cubic CaO3Si perovskite, (110)-plane biaxial strain: +4.5%, cell clamped out of plane; rigid-ion Morse (force field); lowest optical phonon frequency at Γ (imaginary shown as negative) -76.27 cm⁻¹
cubic FeHfInIr in F-43m; DFT (r2SCAN); lowest optical phonon frequency at Γ (imaginary shown as negative) 161.3 cm⁻¹
monoclinic AlGa3GeO8 in Cm; DFT-PBEsol; isotropic aggregate V_P 7.235 km s⁻¹; transverse sound velocity v_t of the polycrystalline aggregate 3.958 km s⁻¹; θ_D from elastic constants 597.6 K
A15 Nb3Si in Pm-3n; WC; electronic DOS in a window of about ±0.2 eV centered on the Fermi energy 1.363 states/eV per atom
orthorhombic CuMoPtW in Pmmm; DFT (r2SCAN); electronic DOS in a window of about ±0.2 eV centered on the Fermi energy 0.733 states/eV per atom; avg. Fermi velocity v_F 4.329 10⁵ m/s
InGa4P5 in Imm2; DFT-PBEsol; mean atomic volume 21.1 Å3/atom
orthorhombic BiK2Li4Sb in Pmm2; M06-SX; calculated band gap 1.03 eV
orthorhombic CaSe3Sn in Pnma; DD-PBE0; calculated band gap 0.73 eV
tetragonal AlCuNi2 in I4/mmm, -0.5% biaxial strain parallel to (001); DFT-PBEsol; mean atomic volume 11.2 Å3/atom
trigonal F6LiRu in P312; r2SCAN-L (remark: doubtful); harmonic average of the effective mass of holes over crystal directions 4.988 mₑ
tetragonal AlPbRe in P4/nmm; PET-OMAD-S (machine-learned potential); C11 120.5 GPa; C12 125.1 GPa; C13 52.51 GPa; C33 77.46 GPa; C44 12.13 GPa
tetragonal AlP in P4_2/mnm, lattice fixed to that of AlAs; SCAN+rVV10; calculated lowest direct bandgap 2.187 eV [measured: unstrained AlP (F-43m): smallest direct gap = 3.56 eV (300 K)]
cubic Ni4PdSc in F-43m, [110] axis strained uniaxially by -3%; SG4; mean atomic volume 12.3 Å3/atom
cubic Ir2Pb3Sn in Pn-3m; DFT (r2SCAN); mean atomic volume 23.7 Å3/atom
orthorhombic Te3Ti in Cmcm; r2SCAN+D3(BJ); mean atomic volume 27.4 Å3/atom
orthorhombic MnNb2Ti in Immm; hybrid DFT (HSE06); calculated band gap 0.00 eV